According to r²SCAN, tetragonal ordered Cd0.5Zn0.5O (I41/amd, tetragonal) (at p = 2.5 GPa) has a V/N of 11.4 Å3/atom.
According to LDA, rhombohedral BaO8P2Pb2 (R3m, rhombohedral) has an effective mass of electrons of 0.74 m₀.
At the HSE03 level, InGaAl2N4 (P3m1) shows a computed min. direct gap of 2.111 eV.
According to r²SCAN, orthorhombic Al4As6Ga3Sb (Imm2, orthorhombic) has an effective mass of electrons of 0.12 m₀.
At the GGA-PBEsol level, hexagonal PtRhRu6 (P-6m2, hexagonal) shows a C33 of 659.7 GPa, a C44 of 138.9 GPa, a Poisson's ratio (Hill) of 0.279, a speed of sound (longitudinal, polycrystalline) of 6.401 km s⁻¹, a polycrystalline transverse sound velocity of 3.543 km s⁻¹ and an elastic-constant Debye temperature T_D of 493.2 K.
According to WC, FeSi-type AlPt has a density of states within about 0.2 eV of the Fermi energy of 0.210 states/eV per atom.
At the HSE06 level, tetragonal Pb4SSnTe4 (I4/mmm, tetragonal) shows a computed E_gap of 0.66 eV.
According to TPSS, tetragonal Al3Ca2MgNi4 (P-4m2, tetragonal) has a density of states within about 0.2 eV of the Fermi energy of 0.532 states/eV per atom.